HSE predicts that a pair made of substitutional Y on the Hf site and substitutional Zr on the Hf site in ferroelectric orthorhombic hafnium oxide (charge 0, spin 1/2, about C1 symmetry, nucleus: Hf with 7 O at 2.03 to 2.25 Å, 2.25 Å from the atom with the most spin) (remark: the electron may be partly the host's own) has a spin density integrated over the atom's Voronoi cell of -0.005 electrons and an atomic d spin population ρ_d (PAW sphere) of -0.005 electrons. HSE gives a pair made of substitutional B on the C site and substitutional Sc on the Si site in 4H-silicon carbide (4H polytype, charge -1, spin 1/2, on the hexagonal site of C and the quasi-cubic site of Si, about Cs symmetry, nucleus: Sc with 3 C at 2.11 to 2.15 Å and 1 B at 2.15 Å, part of the defect, 2.15 Å from the atom with the most spin) a spin density integrated over the atom's Voronoi cell of 0.197 electrons, a s-projected spin magnetization within the atom's PAW sphere of 0.021 electrons, a site-projected net spin of p character (PAW sphere) of 0.035 electrons and an atomic d spin population ρ_d (PAW sphere) of 0.184 electrons. HSE predicts that Mg on Zr's site next to a vacancy of O in monoclinic ZrO2 [P21/c] (charge -1, spin 1/2, on the O site with 3 Zr at a mean 2.09 Å, about C1 symmetry, nucleus: Zr with 7 O at 2.06 to 2.27 Å, 3.4 Å from the atom with the most spin) has a spin density integrated over the atom's Voronoi cell of 0.009 electrons, a s-projected spin magnetization within the atom's PAW sphere of 0.002 electrons and an atomic d spin population ρ_d (PAW sphere) of 0.007 electrons. DD-PBE0 on HSE06 geometries predicts that a pair made of substitutional Zn on the Ga site and substitutional Zn on the Ga site in zinc blende gallium phosphide [F-43m, No. 216] (charge -1, spin 1/2, about C2v symmetry, nucleus: P with 2 Ga at 2.32 Å and 2 Zn at 2.39 Å, with the most spin) (remark: probably depends on the cell's size) has a spin density integrated over the atom's Voronoi cell of 0.186 electrons. PBEsol on HSE06 geometries predicts that a pair made of a Mg substitutional and a Sn substitutional in cubic carbon (C) [Fd-3m, No. 227] (charge -1, spin 1/2, about C1 symmetry, nucleus: Sn with 6 C at 1.99 to 2.31 Å and 1 Mg at 2.30 Å, part of the defect, 3.47 Å from the atom with the most spin) has a spin density integrated over the atom's Voronoi cell of 0.006 electrons. HSE gives the Bi–vacancy pair (E center) in diamond-cubic germanium (at the measured lattice, charge -2, spin 1/2, about Cs symmetry, nucleus: Ge with 4 Ge at 2.46 to 2.52 Å, 2.52 Å from the atom with the most spin, mean of 2 alike) (remark: probably depends on the cell's size; sensitive to the k-mesh) a spin density integrated over the atom's Voronoi cell of 0.056 electrons, a s-projected spin magnetization within the atom's PAW sphere of 0.005 electrons, a site-projected net spin of p character (PAW sphere) of 0.028 electrons and an atomic d spin population ρ_d (PAW sphere) of 0.002 electrons. DD-PBE0 on HSE06 geometries gives a pair made of substitutional C on the As site and a vacancy on the As sublattice in ZB gallium arsenide (charge +1, spin 1/2, about Cs symmetry, nucleus: Ga with 3 As at 2.41 Å, 4.27 Å from the atom with the most spin, mean of 2 alike) (remark: this charge is never the stable one) a spin density integrated over the atom's Voronoi cell of 0.125 electrons. r2SCAN on HSE06 geometries predicts that a pair made of substitutional Zr on the Si site and Li at an interstitial site in alpha-quartz silica [P3_221, No. 154] (charge 0, spin 1/2, about C2 symmetry, nucleus: Zr with 4 O at 1.95 to 2.08 Å, part of the defect and with the most spin) has a spin density integrated over the atom's Voronoi cell of 0.661 electrons. r2SCAN on HSE06 geometries predicts that substitutional Bi on the Ti site in anatase titanium dioxide [I4_1/amd, No. 141] (charge 0, spin 1/2, about D2d symmetry, nucleus: Bi with 6 O at 2.11 to 2.18 Å, part of the defect and with the most spin) (remark: this charge is never the stable one) has a spin density integrated over the atom's Voronoi cell of 0.203 electrons. r2SCAN on HSE06 geometries predicts that a pair made of a Si-on-Hf antisite and a Si-on-Hf antisite in tetragonal hafnium silicate (HfSiO4) [I4_1/amd, No. 141] (charge +3, spin 3/2, about C1 symmetry, nucleus: Si with 4 O at 1.60 to 1.71 Å, part of the defect, 7.06 Å from the atom with the most spin) has a spin density integrated over the atom's Voronoi cell of 0.000 electrons. HSE predicts that substitutional S on the O site in rutile tin dioxide (charge +1, spin 1/2, about C2v symmetry, nucleus: Sn with 6 O at 2.04 to 2.08 Å, 4.85 Å from the atom with the most spin, mean of 4 alike) (remark: this charge is never the stable one) has a spin density integrated over the atom's Voronoi cell of 0.000 electrons and an atomic d spin population ρ_d (PAW sphere) of 0.001 electrons. r2SCAN on HSE06 geometries gives substitutional K on the Ga site in β-gallium oxide (charge +1, spin 3/2, on the Ga site with 4 O at a mean 1.84 Å, about C1 symmetry, nucleus: O with 2 Ga at 1.86 to 1.88 Å and 1 K at 2.31 Å, 3.84 Å from the atom with the most spin) (remark: a lower, rearranged state exists) a spin density integrated over the atom's Voronoi cell of 0.646 electrons. HSE predicts that a pair made of substitutional Mg on the In site and a vacancy on the P sublattice in zinc blende indium phosphide (charge +1, spin 1/2, about C3v symmetry, nucleus: P with 4 In at 2.55 to 2.56 Å, 6.29 Å from the atom with the most spin, mean of 3 alike) (remark: this charge is never the stable one) has a spin density integrated over the atom's Voronoi cell of 0.007 electrons, a s-projected spin magnetization within the atom's PAW sphere of 0.001 electrons and a site-projected net spin of p character (PAW sphere) of 0.004 electrons. PBEsol on HSE06 geometries predicts that a pair made of substitutional Ga on the Hf site and substitutional Si on the Hf site in HZO (HfZrO4) [Pc, No. 7] (polar orthorhombic phase, Hf and Zr in alternate (001) planes, charge 0, spin 1/2, about C1 symmetry, nucleus: Hf with 7 O at 2.10 to 2.27 Å, 3.61 Å from the atom with the most spin) (remark: a lower, rearranged state exists) has a spin density integrated over the atom's Voronoi cell of 0.001 electrons. PBEsol on HSE06 geometries predicts that Hf on Al's site next to Si on Al's site in wurtzite AlN [P63mc] (charge +1, spin 1/2, about C1 symmetry, nucleus: Si with 4 N at 1.73 to 1.78 Å, part of the defect, 3.25 Å from the atom with the most spin) (remark: sensitive to the k-mesh) has a spin density integrated over the atom's Voronoi cell of 0.020 electrons. r2SCAN on HSE06 geometries gives a pair made of substitutional C on the O site and substitutional Ga on the Al site in α-alumina [R-3c, No. 167] (charge +1, spin 1/2, about C1 symmetry, nucleus: C with 1 O at 1.52 Å, 2 Al at 1.94 to 2.04 Å and 1 Ga at 2.01 Å, part of the defect and with the most spin) (remark: this charge is never the stable one) a spin density integrated over the atom's Voronoi cell of 0.658 electrons. PBEsol on HSE06 geometries gives substitutional Ag on the Si site in zinc blende SiGe (an ordered alloy, charge +1, spin 1, about Cs symmetry, nucleus: Si with 4 Ge at 2.37 to 2.40 Å, 4.72 Å from the atom with the most spin, mean of 2 alike) a spin density integrated over the atom's Voronoi cell of 0.036 electrons. r2SCAN on HSE06 geometries predicts that a pair made of an Au substitutional and a Sn substitutional in diamond cubic silicon (charge +1, spin 1, about C3v symmetry, nucleus: Si with 4 Si at 2.36 to 2.37 Å, 5.73 Å from the atom with the most spin, mean of 3 alike) (remark: the ground state is unsure) has a spin density integrated over the atom's Voronoi cell of 0.023 electrons. HSE predicts that a pair made of substitutional C on the N site and substitutional Si on the B site in h-boron nitride (at the measured lattice, charge +1, spin 1/2, about Cs symmetry, nucleus: Si with 3 N at 1.67 to 1.94 Å and 1 C at 1.74 Å, part of the defect, 1.74 Å from the atom with the most spin) has a spin density integrated over the atom's Voronoi cell of 0.025 electrons, a s-projected spin magnetization within the atom's PAW sphere of -0.004 electrons, a site-projected net spin of p character (PAW sphere) of 0.001 electrons and an atomic d spin population ρ_d (PAW sphere) of 0.015 electrons. PBEsol on HSE06 geometries predicts that a pair made of substitutional F on the O site and substitutional Hf on the Y site in cubic yttrium oxide (charge -2, spin 1, on the Y site with 6 O at a mean 2.28 Å, about C1 symmetry, nucleus: Y with 5 O at 2.26 to 2.34 Å and 1 F at 2.32 Å, 3.69 Å from the atom with the most spin) has a spin density integrated over the atom's Voronoi cell of 0.056 electrons. HSE predicts that a pair made of substitutional Ga on the Ge site and substitutional Si on the Ge site in tetragonal germanium dioxide (charge 0, spin 1/2, about Cs symmetry, nucleus: Si with 6 O at 1.74 to 1.84 Å, part of the defect, 1.84 Å from the atom with the most spin) has a spin density integrated over the atom's Voronoi cell of -0.011 electrons, a s-projected spin magnetization within the atom's PAW sphere of -0.002 electrons, a site-projected net spin of p character (PAW sphere) of -0.006 electrons and an atomic d spin population ρ_d (PAW sphere) of -0.003 electrons. HSE gives substitutional Sn on the La site in hexagonal lanthanum oxide [P-3m1, No. 164] (charge -2, spin 1/2, about C1 symmetry, nucleus: La with 7 O at 2.32 to 2.81 Å, 4.03 Å from the atom with the most spin, mean of 2 alike) (remark: this charge is never the stable one) a spin density integrated over the atom's Voronoi cell of 0.005 electrons, a site-projected net spin of p character (PAW sphere) of 0.001 electrons, an atomic d spin population ρ_d (PAW sphere) of 0.003 electrons and an atomic f spin population ρ_f (PAW sphere) of 0.001 electrons.